DFT results

With r2SCAN ΔSCF on r2SCAN+rVV10 geometries, we obtain for an O atom (in C2H8GaHfO3; bonded to H, Hf and Ga) of the adsorbed product of the step Hf-O-H* + GaMe3 → Hf-O-GaMe2* + CH4 (earlier: HfCl4 binds at O-H and loses Cl as HCl, then H2O replaces the grafted group's Cl with OH, releasing HCl (three times)) on (101) face of alpha-cristobalite SiO₂ carrying 4.9 hydroxyls per square nanometre as single silanols (0.61 nm⁻² coverage) (remark: its lab check passed, but had no case like this; the product may have lower forms) a core-level O 1s binding energy (from the vacuum level of the adsorbate-free surface, calibrated to one measured line) of 538.27 eV, a core-level O 1s binding-energy shift (relative to the substrate's own line) of 0.29 eV, an initial-state part of the O 1s shift (relative to the substrate's own line) of 0.30 eV and a final-state (screening) part of the O 1s shift (relative to the substrate's own line) of -0.01 eV.